DFT results

rhombohedral perovskite LAO, N_{O} center, defect charge +3, C1 point symmetry / RPBE at r²SCAN's lattice / ⟨d(N–O)⟩ over 2 O neighbors of the defect N: 1.495 angstrom
second intermediate in the aqueous cleavage of the Si-O bond of SiF3-OSi(OH)3 (a cluster model of SiO2) by F⁻, 1 further explicit water, etchant at 1 mol/L, associative path; at this point: adduct / B3LYP-D4/C-PCM / r(Si–O_leaving): 1.733 angstrom